DFT results

Pb₃ZrTi₂O₉ (space group P4mm, #99), Ga_Pb defect (site 2 of 3), 1 out of 6 by B3LYP (remark: doubtful) -> net μ_spin per cell 0.500 μB, highest spin moment of any atom 0.105 μB
alpha-quartz silicon dioxide (space group P3₂21, #154), Sb_Si defect, 1 out of 9 by GGA-PBE -> net μ_spin per cell 1 μB, highest spin moment of any atom 0.505 μB
Ti₂SiGeO₈ (space group Immm, #71), Nb_Ti defect, 1 out of 6 by GGA-PBEsol (remark: doubtful) -> net μ_spin per cell 0.294 μB, highest spin moment of any atom 0.039 μB
In₃GaP₂As₂ (space group Pmm2, #25), neutral v_As defect (next to 4 In), 32-atom supercell by GGA-PBEsol (remark: doubtful: the moment doesn't fit the electron count, so bands are partly filled on this k-mesh) -> net μ_spin per cell 0.575 μB, highest spin moment of any atom 0.056 μB
willemite-II trisilicon tetranitride, B_Si defect, 1 out of 12 by WC -> net μ_spin per cell 1 μB, highest spin moment of any atom 0.040 μB
cubic spinel cadmium indium oxide, neutral v_Cd defect, 28-atom supercell by GGA-PBEsol -> net μ_spin per cell 1.999 μB, highest spin moment of any atom 0.376 μB
K₂TaNbO₆ (space group P4/mmm, #123), Cl_O defect (next to 2 Ta), 1 out of 18 by optB88-vdW (remark: doubtful) -> net μ_spin per cell 0.117 μB, highest spin moment of any atom 0.031 μB
Zr₃Si₃N₈ (space group R3, #146), Ge_N defect (next to 3 Zr), 1 out of 16 by r²SCAN -> net μ_spin per cell 0.999 μB, highest spin moment of any atom 0.110 μB